DFT results

When tetrakis(dimethylamido)hafnium adsorbed on a full inhibitor layer of 1,2-ethanedithiol (bound by ethanedithiol + OH* → C2H5S2* + H2O; 3.3 per nm²) on amorphous HfO2 surface with an OH density of 6.7 nm⁻² (1.19 nm² cell) is calculated with transition-state theory on optB88-vdW//r2SCAN+rVV10 (remark: not checked against measurements; one patch of a glass that a learned potential made; with estimated vibrations), the kB T² d ln k_des/dT for molecular desorption at 250 °C is 0.98 eV, the base-10 logarithm of the rate constant for desorption of the intact molecule in s⁻¹ at 150 °C is 8.8, the base-10 logarithm of the rate constant for desorption of the intact molecule in s⁻¹ at 250 °C is 11.0 and the base-10 logarithm of the rate constant for desorption of the intact molecule in s⁻¹ at 350 °C is 12.5.
When bis(N,N'-diisopropylacetamidinato)cobalt adsorbed on bare TiN(100) surface (1.78 nm² cell, gas at 10 Pa) is calculated with transition-state theory on optB88-vdW//r2SCAN+rVV10 (remark: not checked against measurements; the adsorbed molecule has a nearly broken bond), the log10(θ) at adsorption-desorption equilibrium for the intact molecule, 250 °C, reactions ignored is 0.0.
When the reaction Hf(NMe2)4 → Hf(NMe2)3* + NMe2* (Hf(NMe2)4 = tetrakis(dimethylamido)hafnium) at a full inhibitor layer of benzoic acid (bound by PhCOOH → C7H5O2* + ½ H2; 2.0 per nm²) on bare W(110) surface (1.48 nm² cell, gas at 10 Pa) is calculated with transition-state theory on optB88-vdW//r2SCAN+rVV10 (remark: not checked against measurements; the inhibitors move aside, over an unknown barrier; with estimated vibrations), the base-10 logarithm of the unimolecular rate constant from the adsorbed state in s⁻¹ at 250 °C is -13.1.
We ran transition-state theory on rev-vdW-DF2//r2SCAN+rVV10 on the reaction O-[C10H23Si]* + MoO2Cl2 → O-MoOCl2(O[C10H23Si])* at a full inhibitor layer of (dimethylamino)dimethyl(octyl)silane (bound by SiMe2(nOct)(NMe2) + H* → SiC10H23* + C2H7N; 2.8 per nm²) on amorphous SiO2 with 4.1 OH per nm² (1.45 nm² cell, gas at 10 Pa) (remark: not checked against measurements; an unconfirmed saddle; one patch of a glass that a learned potential made; the slab has a lower form; with estimated vibrations) and found that its base-10 logarithm of the unimolecular rate constant from the adsorbed state in s⁻¹ at 400 °C is -3.9.